First-principles data

We ran r2SCAN+rVV10 on tetragonal (P42/nmc) HfO2 with Yb on 12.5% of the cation sites and compensating vacancies on 3.12% of the O sites (stress-free, one quasi-random Hf28Yb4O62 cell) (remark: the tetragonal cell is distorted, and is tetragonal only on average) and found that its effective number of nearest neighbors of Yb is 7.6, its d_mean(Yb), bond length is 2.292 Å, its effective number of nearest neighbors of Hf is 6.8, its d_mean(Hf), bond length is 2.137 Å, its effective number of nearest neighbors of O is 3.5 and its d_mean(O), bond length is 2.154 Å.